Computed values

InGaZnO4 (amorphous, low density, 5.24 g/cm³), Ga atom (with a share of the trapped electrons; neighbours O at 1.90, 1.91 and 2.06 Å; nearest metal Zn at 2.50 Å; 1.68 Å from the defect) at an O vacancy (charge 0; the missing O was bonded to 2 Ga and 1 Zn; nearest metals Zn at 1.4 Å, Ga at 1.7 Å, Ga at 2.8 Å, Ga at 3.6 Å and In at 3.7 Å) by r2SCAN meta-GGA (remark: not checked against measurements; a learned potential made the glass; with the core hole its sign may differ) => initial-state Ga 1s binding-energy shift (relative to its element's mean in the defect-free film) 0.12 eV, initial-state Ga 1s binding-energy shift (relative to the same atom without the defect) 0.26 eV